Computed values

| Crystal | Space group | Case | Theory | Result |
|---|---|---|---|---|
| Co3Sn2S2 | R-3m | - | r²SCAN0 | ΔEf -0.3 eV per atom |
| pyrite-type OsTe2 | - | on the r2SCAN structure | HISS | theoretical energy gap 0.7 eV |